SnO2 (P42/mnm) with a substitutional bromine concentration of 1.7×10²¹ cm⁻³ (3.12% of the oxygen positions), periodic array of neutral dopants, at the undoped r2SCAN lattice, site symmetry m, no spin-orbit coupling / DFT (r2SCAN) (remark: the same calculation in HSE06 missed its lab check; another form is close in energy, and other methods may prefer it) / computed change in the band gap on doping (between the host-like band edges) 0.006 eV